First-principles data

* H<sub>2</sub>O on the Si(100)-(2×1):F surface, one F on every dimer atom, coverage 0.85 × 10¹⁴ cm⁻², molecular state: r2SCAN+rVV10 shortest O-H···F hydrogen bond length, from adsorbate H to acceptor F 2.10 angstrom, largest change in d(O–H) from the free to the adsorbed molecule 0.005 angstrom
* acetylacetone (enol) adsorbed on β-Si3N4(0001) with 6.0 OH and 6.0 NH per nm², coverage 0.67 × 10¹⁴ cm⁻², molecular state: r2SCAN+rVV10 (remark: the surface is metastable, as it has a lower form) shortest H···O hydrogen-bond distance (surface O-H donor) 1.64 angstrom, largest change in d(O–H) from the free to the adsorbed molecule -0.020 angstrom, largest change in d(C–O) from the free to the adsorbed molecule 0.017 angstrom, largest change in C-C bond length on adsorption -0.012 angstrom